Relaxed structures from a DFT study of the etch step *PH2 + *PH → *P + PH3(g) (PH3 forming from PH2 and a neighbouring PH; once the site has reacted with 3 HBr) on bare InP(110)

They can include metastable forms and reference structures, such as a clean host or a free molecule. Learned potentials proposed many of the starting structures, and made any amorphous part.

A slab (BrHIn30P30), relaxed in r2SCAN+rVV10 with the first 24 atoms held:
62
Lattice="12.4857 0 0 0 11.7716 0 0 0 22.5" pbc="T T F"
P 2.082 1.655 6
P 6.243 1.657 6.001
P 10.404 1.655 6
P 2.081 7.543 6.002
P 6.243 7.545 6.001
P 10.405 7.543 6.002
In 0 0.414 6.651
In 4.163 0.413 6.651
In 8.323 0.413 6.651
In 0 6.3 6.651
In 4.162 6.301 6.651
In 8.323 6.301 6.651
In 2.083 2.927 8.23
In 6.243 2.928 8.231
In 10.403 2.927 8.23
In 2.08 8.813 8.234
In 6.243 8.815 8.232
In 10.406 8.813 8.234
P 0 4.403 8.308
P 4.162 4.407 8.311
P 8.323 4.407 8.311
P 0 10.293 8.313
P 4.161 10.292 8.313
P 8.325 10.292 8.313
In 0.008 -0.001 10.404
In 8.334 0.006 10.388
P 2.081 1.505 10.383
P 6.238 1.482 10.361
P 10.411 1.498 10.388
In 0.006 5.878 10.393
In 4.158 5.909 10.391
In 8.324 5.911 10.385
P 2.071 7.396 10.39
P 6.241 7.408 10.405
P 10.418 7.389 10.382
In 4.143 11.768 10.412
In 6.224 2.998 12.41
P 8.328 10.25 12.443
In 10.417 2.925 12.53
P 0.021 4.378 12.46
P 4.14 4.431 12.484
P 8.338 4.403 12.458
In 10.433 8.797 12.538
P 0.01 10.306 12.5
P 4.148 10.322 12.489
In 2.106 2.878 12.559
In 2.096 8.811 12.552
In 6.198 8.813 12.585
In 8.503 0.317 14.114
In 0.005 6.281 14.109
In 8.322 6.307 14.107
In 0.028 0.427 14.176
In 4.153 6.332 14.16
P 6.211 1.366 14.399
In 3.942 0.05 14.548
P 2.065 1.709 14.816
P 10.428 1.691 14.807
P 2.057 7.546 14.789
P 6.259 7.537 14.806
P 10.412 7.526 14.763
H 6.349 2.228 15.515
Br 4.233 10.382 16.593

A slab (BrHIn30P30), relaxed in r2SCAN+rVV10 with the first 24 atoms held:
62
Lattice="12.4857 0 0 0 11.7716 0 0 0 22.5" pbc="T T F"
P 2.082 1.655 6
P 6.243 1.657 6.001
P 10.404 1.655 6
P 2.081 7.543 6.002
P 6.243 7.545 6.001
P 10.405 7.543 6.002
In 0 0.414 6.651
In 4.163 0.413 6.651
In 8.323 0.413 6.651
In 0 6.3 6.651
In 4.162 6.301 6.651
In 8.323 6.301 6.651
In 2.083 2.927 8.23
In 6.243 2.928 8.231
In 10.403 2.927 8.23
In 2.08 8.813 8.234
In 6.243 8.815 8.232
In 10.406 8.813 8.234
P 0 4.403 8.308
P 4.162 4.407 8.311
P 8.323 4.407 8.311
P 0 10.293 8.313
P 4.161 10.292 8.313
P 8.325 10.292 8.313
In 0.009 0.003 10.399
In 4.144 0.017 10.381
In 8.345 0.018 10.379
P 2.076 1.522 10.404
P 6.246 1.49 10.371
P 10.417 1.517 10.399
In 0.005 5.869 10.406
In 4.155 5.901 10.4
In 8.318 5.895 10.403
P 2.07 7.384 10.378
P 6.24 7.397 10.388
P 10.413 7.372 10.377
In 6.201 3.032 12.411
P 8.327 10.238 12.408
P 4.149 10.258 12.431
In 10.406 2.949 12.545
P 0.008 4.415 12.515
P 8.324 4.429 12.516
P 4.146 4.485 12.493
In 10.431 8.779 12.53
P 0.022 10.265 12.459
In 2.112 2.961 12.557
In 2.094 8.73 12.573
In 6.22 8.755 12.583
In 3.923 0.294 14.127
In 8.544 0.274 14.09
In 0.006 0.38 14.112
In 0.037 6.325 14.19
In 8.299 6.348 14.186
P 6.241 1.34 14.403
In 4.197 6.081 14.528
P 2.023 1.692 14.828
P 10.44 1.669 14.806
P 2.117 7.546 14.81
P 6.24 7.592 14.809
P 10.417 7.558 14.779
H 6.227 2.223 15.509
Br 4.411 4.31 16.372

A slab (Br2H2In30P30), relaxed in r2SCAN+rVV10 with the first 24 atoms held:
64
Lattice="12.4857 0 0 0 11.7716 0 0 0 25" pbc="T T F"
P 2.082 1.655 6
P 6.243 1.657 6.001
P 10.404 1.655 6
P 2.081 7.543 6.002
P 6.243 7.545 6.001
P 10.405 7.543 6.002
In 0 0.414 6.651
In 4.163 0.413 6.651
In 8.323 0.413 6.651
In 0 6.3 6.651
In 4.162 6.301 6.651
In 8.323 6.301 6.651
In 2.083 2.927 8.23
In 6.243 2.928 8.231
In 10.403 2.927 8.23
In 2.08 8.813 8.234
In 6.243 8.815 8.232
In 10.406 8.813 8.234
P 0 4.403 8.308
P 4.162 4.407 8.311
P 8.323 4.407 8.311
P 0 10.293 8.313
P 4.161 10.292 8.313
P 8.325 10.292 8.313
P 6.239 1.418 10.34
P 2.063 1.468 10.35
In 4.139 5.977 10.328
P 10.415 1.481 10.398
In 12.458 5.849 10.418
In 8.394 5.959 10.353
P 2.03 7.397 10.387
P 6.261 7.406 10.388
P 10.448 7.455 10.415
In 12.477 11.729 10.438
In 8.363 11.751 10.417
In 4.111 11.734 10.453
In 6.307 3.198 12.108
P 4.148 4.424 12.327
P 8.468 4.425 12.39
In 2.124 2.873 12.474
P 12.463 4.291 12.461
P 8.275 10.293 12.508
In 10.415 2.737 12.647
In 2.037 8.769 12.578
In 6.199 8.792 12.567
In 10.429 8.863 12.606
P 4.111 10.28 12.556
P 0.022 10.353 12.577
In 4.172 6.212 14.073
In 12.477 6.198 14.098
In 8.345 6.277 14.091
In 8.328 0.066 14.524
In 0.153 0.325 14.495
Br 6.444 2.214 14.579
In 3.72 11.647 14.701
P 2.176 1.867 14.758
P 2.089 7.389 14.752
P 6.24 7.452 14.76
P 10.425 7.49 14.779
P 10.376 1.519 14.932
P 6.094 11.144 15.913
Br 1.657 10.505 16.237
H 6.096 9.909 16.602
H 6.125 0.238 17.031

A slab (Br3H3In30P30), relaxed in r2SCAN+rVV10 with the first 24 atoms held:
66
Lattice="12.4857 0 0 0 11.7716 0 0 0 25" pbc="T T F"
P 2.082 1.655 6
P 6.243 1.657 6.001
P 10.404 1.655 6
P 2.081 7.543 6.002
P 6.243 7.545 6.001
P 10.405 7.543 6.002
In 0 0.414 6.651
In 4.163 0.413 6.651
In 8.323 0.413 6.651
In 0 6.3 6.651
In 4.162 6.301 6.651
In 8.323 6.301 6.651
In 2.083 2.927 8.23
In 6.243 2.928 8.231
In 10.403 2.927 8.23
In 2.08 8.813 8.234
In 6.243 8.815 8.232
In 10.406 8.813 8.234
P 0 4.403 8.308
P 4.162 4.407 8.311
P 8.323 4.407 8.311
P 0 10.293 8.313
P 4.161 10.292 8.313
P 8.325 10.292 8.313
P 6.236 1.422 10.34
P 2.054 1.472 10.347
In 8.401 5.955 10.347
P 10.428 1.476 10.393
In 12.462 5.841 10.426
In 4.12 5.959 10.36
P 2.027 7.394 10.383
P 6.254 7.382 10.362
P 10.45 7.448 10.416
In 4.101 11.743 10.449
In 12.483 11.715 10.444
In 8.369 11.764 10.412
In 6.259 3.192 12.123
P 8.468 4.379 12.353
P 4.137 4.463 12.383
In 6.18 8.872 12.436
In 2.143 2.877 12.469
P 12.47 4.303 12.483
P 8.291 10.296 12.499
In 10.439 2.719 12.646
In 2.06 8.716 12.595
In 10.44 8.859 12.598
P 0.042 10.324 12.573
P 4.086 10.302 12.563
In 0.023 6.194 14.147
In 8.522 6.181 14.074
P 6.218 7.179 14.368
In 8.337 0.077 14.508
In 0.161 0.308 14.475
In 3.976 5.819 14.529
Br 6.489 2.159 14.552
In 3.71 11.677 14.724
P 2.148 1.877 14.755
P 2.076 7.42 14.794
P 10.455 7.515 14.813
P 10.394 1.506 14.929
H 6.37 7.979 15.525
P 6.081 11.14 15.911
Br 1.67 10.52 16.247
Br 4.42 4.498 16.633
H 6.037 9.922 16.634
H 6.119 0.233 17.027

A slab (Br3H3In30P30), relaxed in r2SCAN+rVV10 with the first 24 atoms held:
66
Lattice="12.4857 0 0 0 11.7716 0 0 0 25" pbc="T T F"
P 2.082 1.655 6
P 6.243 1.657 6.001
P 10.404 1.655 6
P 2.081 7.543 6.002
P 6.243 7.545 6.001
P 10.405 7.543 6.002
In 0 0.414 6.651
In 4.163 0.413 6.651
In 8.323 0.413 6.651
In 0 6.3 6.651
In 4.162 6.301 6.651
In 8.323 6.301 6.651
In 2.083 2.927 8.23
In 6.243 2.928 8.231
In 10.403 2.927 8.23
In 2.08 8.813 8.234
In 6.243 8.815 8.232
In 10.406 8.813 8.234
P 0 4.403 8.308
P 4.162 4.407 8.311
P 8.323 4.407 8.311
P 0 10.293 8.313
P 4.161 10.292 8.313
P 8.325 10.292 8.313
P 6.243 1.42 10.329
P 2.049 1.462 10.342
In 4.127 5.98 10.318
P 10.424 1.488 10.402
In 12.454 5.836 10.431
In 8.411 5.936 10.388
P 2.023 7.396 10.393
P 6.265 7.381 10.365
P 10.45 7.445 10.408
In 12.47 11.717 10.443
In 8.373 11.761 10.414
In 4.106 11.747 10.45
In 6.35 3.195 12.101
P 4.143 4.372 12.274
P 8.474 4.454 12.445
In 6.205 8.863 12.443
In 2.095 2.849 12.47
P 12.455 4.307 12.498
P 8.296 10.299 12.506
In 2.03 8.775 12.577
In 10.417 8.812 12.611
P 0.005 10.335 12.573
P 4.101 10.292 12.558
In 10.393 2.742 12.658
In 3.982 6.086 14.048
In 12.451 6.213 14.154
P 6.256 7.167 14.376
In 8.334 0.065 14.533
In 0.135 0.305 14.493
Br 6.321 2.059 14.481
In 8.55 5.926 14.544
In 3.727 11.66 14.714
P 2.156 1.86 14.759
P 2.071 7.419 14.795
P 10.449 7.553 14.818
P 10.378 1.517 14.944
H 6.086 7.957 15.536
P 6.096 11.104 15.942
Br 1.639 10.498 16.232
Br 8.295 4.551 16.643
H 6.096 9.902 16.694
H 6.132 0.222 17.04

A slab (Br3H3In30P30), relaxed in r2SCAN+rVV10 with the first 24 atoms held:
66
Lattice="12.4857 0 0 0 11.7716 0 0 0 25" pbc="T T F"
P 2.082 1.655 6
P 6.243 1.657 6.001
P 10.404 1.655 6
P 2.081 7.543 6.002
P 6.243 7.545 6.001
P 10.405 7.543 6.002
In 0 0.414 6.651
In 4.163 0.413 6.651
In 8.323 0.413 6.651
In 0 6.3 6.651
In 4.162 6.301 6.651
In 8.323 6.301 6.651
In 2.083 2.927 8.23
In 6.243 2.928 8.231
In 10.403 2.927 8.23
In 2.08 8.813 8.234
In 6.243 8.815 8.232
In 10.406 8.813 8.234
P 0 4.403 8.308
P 4.162 4.407 8.311
P 8.323 4.407 8.311
P 0 10.293 8.313
P 4.161 10.292 8.313
P 8.325 10.292 8.313
P 6.243 1.466 10.343
P 6.243 7.332 10.338
In 4.115 0.02 10.4
In 8.37 0.02 10.4
P 2.057 1.514 10.406
P 10.429 1.514 10.406
In 4.092 5.921 10.381
In 8.394 5.921 10.38
P 2.029 7.389 10.38
P 10.457 7.39 10.38
In 0 11.757 10.407
In 0 5.801 10.467
In 6.243 3.274 12.101
In 6.243 8.782 12.422
P 4.181 10.27 12.439
P 8.305 10.27 12.44
P 4.072 4.471 12.455
P 8.414 4.47 12.453
P 0 10.248 12.458
In 2.114 2.831 12.629
In 10.372 2.831 12.629
P 0 4.342 12.61
In 2.093 8.76 12.554
In 10.393 8.761 12.555
In 0 0.3 14.19
In 12.484 6.327 14.233
Br 6.244 1.944 14.416
P 6.243 7.188 14.405
In 3.971 5.961 14.549
In 8.513 5.96 14.546
In 4.083 11.768 14.468
In 8.402 11.769 14.467
P 2.076 7.599 14.802
P 10.408 7.599 14.802
P 2.116 1.531 14.884
P 10.37 1.531 14.884
H 6.247 8.041 15.532
P 6.241 11.039 15.938
Br 4.054 4.394 16.522
Br 8.438 4.392 16.52
H 6.238 9.85 16.705
H 6.24 0.192 17.005

A slab (Br3H3In30P30), relaxed in r2SCAN+rVV10 with the first 24 atoms held:
66
Lattice="12.4857 0 0 0 11.7716 0 0 0 25" pbc="T T F"
P 2.082 1.655 6
P 6.243 1.657 6.001
P 10.404 1.655 6
P 2.081 7.543 6.002
P 6.243 7.545 6.001
P 10.405 7.543 6.002
In 0 0.414 6.651
In 4.163 0.413 6.651
In 8.323 0.413 6.651
In 0 6.3 6.651
In 4.162 6.301 6.651
In 8.323 6.301 6.651
In 2.083 2.927 8.23
In 6.243 2.928 8.231
In 10.403 2.927 8.23
In 2.08 8.813 8.234
In 6.243 8.815 8.232
In 10.406 8.813 8.234
P 0 4.403 8.308
P 4.162 4.407 8.311
P 8.323 4.407 8.311
P 0 10.293 8.313
P 4.161 10.292 8.313
P 8.325 10.292 8.313
In 8.368 0.009 10.398
P 2.06 1.485 10.365
P 6.244 1.459 10.355
P 10.428 1.502 10.382
In 4.144 5.915 10.38
In 8.351 5.909 10.4
In 12.48 5.857 10.412
P 2.059 7.387 10.391
P 6.245 7.385 10.381
P 10.426 7.391 10.382
In 12.48 11.738 10.422
In 4.127 11.77 10.423
In 6.288 3.091 12.285
P 4.119 4.379 12.447
P 8.346 10.299 12.447
In 2.067 2.836 12.537
P 12.484 4.366 12.483
P 8.381 4.454 12.483
In 2.083 8.813 12.535
In 6.241 8.886 12.463
P 4.147 10.325 12.508
P 12.466 10.279 12.521
In 10.384 2.87 12.557
In 10.385 8.744 12.568
In 3.981 6.214 14.145
In 12.449 6.264 14.145
In 12.474 0.433 14.181
P 6.274 7.238 14.42
Br 6.221 1.499 14.484
In 8.664 11.746 14.495
In 8.53 5.939 14.577
In 3.792 11.641 14.669
P 2.06 1.689 14.79
P 10.417 1.701 14.832
P 2.025 7.556 14.802
P 10.435 7.563 14.824
H 6.177 8.102 15.534
H 4.51 9.324 16.359
Br 7.921 10.347 16.442
Br 8.129 4.384 16.514
P 4.24 10.606 16.912
H 2.844 10.319 17.008

A slab (Br3In30P29), relaxed in r2SCAN+rVV10 with the first 24 atoms held:
62
Lattice="12.4857 0 0 0 11.7716 0 0 0 25" pbc="T T F"
P 2.082 1.655 6
P 6.243 1.657 6.001
P 10.404 1.655 6
P 2.081 7.544 6.002
P 6.243 7.545 6.001
P 10.405 7.544 6.002
In 0 0.414 6.65
In 4.163 0.413 6.651
In 8.323 0.413 6.651
In 0 6.3 6.651
In 4.162 6.301 6.651
In 8.323 6.301 6.651
In 2.083 2.927 8.23
In 6.243 2.928 8.231
In 10.403 2.927 8.23
In 2.08 8.813 8.234
In 6.243 8.815 8.232
In 10.406 8.813 8.234
P 0 4.403 8.308
P 4.162 4.407 8.311
P 8.323 4.407 8.311
P 0 10.294 8.313
P 4.161 10.292 8.313
P 8.325 10.292 8.313
P 6.242 1.432 10.351
P 2.067 1.483 10.354
P 10.414 1.5 10.406
In 4.182 5.933 10.375
In 8.342 5.906 10.415
In 12.457 5.889 10.384
P 2.063 7.373 10.373
P 6.258 7.43 10.41
P 10.411 7.412 10.384
In 4.122 11.748 10.434
In 12.476 11.742 10.43
In 8.358 11.764 10.384
In 6.319 3.093 12.247
In 2.097 2.982 12.414
P 4.2 4.418 12.429
P 12.467 4.403 12.447
P 8.323 10.204 12.426
P 8.386 4.468 12.511
P 4.115 10.229 12.507
P 0.009 10.333 12.539
In 10.409 2.914 12.57
In 2.019 8.718 12.566
In 10.455 8.743 12.596
In 6.226 8.724 12.661
In 8.752 0.2 14.077
In 4.218 6.247 14.175
In 12.446 6.248 14.18
In 3.32 11.741 14.317
In 0.066 0.359 14.398
Br 6.278 1.354 14.442
In 8.32 6.069 14.563
P 2.026 1.994 14.713
P 2.094 7.406 14.765
P 10.405 7.526 14.81
P 10.456 1.715 14.905
P 6.241 7.526 14.857
Br 1.58 10.574 16.136
Br 8.187 4.322 16.407

A slab (Br3In30P29), relaxed in r2SCAN+rVV10 with the first 24 atoms held:
62
Lattice="12.4857 0 0 0 11.7716 0 0 0 25" pbc="T T F"
P 2.082 1.655 6
P 6.243 1.657 6.001
P 10.404 1.655 6
P 2.081 7.543 6.002
P 6.243 7.545 6.001
P 10.405 7.543 6.002
In 0 0.414 6.651
In 4.163 0.413 6.651
In 8.323 0.413 6.651
In 0 6.3 6.651
In 4.162 6.301 6.651
In 8.323 6.301 6.651
In 2.083 2.927 8.23
In 6.243 2.928 8.231
In 10.403 2.927 8.23
In 2.08 8.813 8.234
In 6.243 8.815 8.232
In 10.406 8.813 8.234
P 0 4.403 8.308
P 4.162 4.407 8.311
P 8.323 4.407 8.311
P 0 10.293 8.313
P 4.161 10.292 8.313
P 8.325 10.292 8.313
P 6.245 1.448 10.347
P 2.073 1.491 10.373
P 10.413 1.49 10.372
In 0.001 5.877 10.392
In 4.158 5.92 10.389
In 8.329 5.922 10.387
P 2.066 7.395 10.386
P 6.243 7.417 10.418
P 10.421 7.397 10.386
In 0 11.752 10.416
In 4.13 11.762 10.41
In 8.358 11.758 10.413
In 6.241 3.087 12.258
P 0.001 4.361 12.437
In 2.086 2.877 12.528
In 10.402 2.876 12.526
P 4.125 4.422 12.478
P 8.361 4.418 12.474
P 0.002 10.315 12.533
P 4.16 10.289 12.467
P 8.327 10.288 12.47
In 2.077 8.795 12.553
In 6.243 8.807 12.624
In 10.412 8.797 12.554
In 12.482 6.253 14.091
In 0 0.468 14.198
In 4.161 6.32 14.164
In 8.322 6.316 14.156
Br 6.244 1.501 14.491
In 3.764 11.718 14.508
In 8.723 11.721 14.508
P 2.067 1.741 14.805
P 10.421 1.745 14.805
P 2.051 7.519 14.775
P 6.245 7.526 14.841
P 10.431 7.515 14.774
Br 4.237 10.411 16.566
Br 8.26 10.41 16.568

A slab (Br3In30P29), relaxed in r2SCAN+rVV10 with the first 24 atoms held:
62
Lattice="12.4857 0 0 0 11.7716 0 0 0 25" pbc="T T F"
P 2.082 1.655 6
P 6.243 1.657 6.001
P 10.404 1.655 6
P 2.081 7.543 6.002
P 6.243 7.545 6.001
P 10.405 7.543 6.002
In 0 0.414 6.651
In 4.163 0.413 6.651
In 8.323 0.413 6.651
In 0 6.3 6.651
In 4.162 6.301 6.651
In 8.323 6.301 6.651
In 2.083 2.927 8.23
In 6.243 2.928 8.231
In 10.403 2.927 8.23
In 2.08 8.813 8.234
In 6.243 8.815 8.232
In 10.406 8.813 8.234
P 0 4.403 8.308
P 4.162 4.407 8.311
P 8.323 4.407 8.311
P 0 10.293 8.313
P 4.161 10.292 8.313
P 8.325 10.292 8.313
In 4.118 0.013 10.378
In 8.364 0.015 10.378
P 2.058 1.513 10.393
P 6.239 1.457 10.362
P 10.421 1.518 10.4
In 4.154 5.906 10.401
In 8.347 5.91 10.4
In 12.481 5.864 10.41
P 2.064 7.38 10.382
P 6.247 7.396 10.388
P 10.427 7.393 10.38
In 12.477 11.75 10.428
In 6.285 3.151 12.24
P 4.152 10.193 12.388
P 8.341 10.207 12.402
In 2.049 2.924 12.545
P 4.135 4.422 12.502
P 12.478 4.427 12.528
P 8.372 4.483 12.492
P 12.47 10.344 12.522
In 10.404 2.935 12.561
In 6.263 8.708 12.613
In 10.465 8.727 12.589
In 1.991 8.765 12.557
In 3.664 0.161 14.035
In 8.855 0.161 14.062
In 4.18 6.325 14.199
In 12.444 6.327 14.239
Br 6.235 1.356 14.442
In 0.008 0.192 14.546
In 8.288 6.064 14.55
P 2.052 1.762 14.835
P 2.081 7.543 14.801
P 10.352 7.536 14.818
P 6.239 7.567 14.832
P 10.465 1.761 14.858
Br 8.034 4.299 16.362
Br 0.084 10.392 16.519
